Simulation summary

With HSE, we obtain for CuHgSI (space group Pna21) a calculated band gap Eg of 1.76 eV.